Computed values

CaSr3SO3 (#38) | AM05 (remark: doubtful: the cell and its end members may not have kept one structure) | Sr3CaO4–Sr3CaS4 mixing energy (Cmmm endmembers as reference): 111.7 meV per atom